r2SCAN meta-GGA run on diffusion of the pair of substitutional Cl and a vacancy on Ru sites along the Σ7 (321)[-111] symmetric tilt grain boundary in CsCl-type RuAl (remark: not checked against measurements) finished: segregation energy relative to the same defect in bulk RuAl (negative = favourable) = -2.34 eV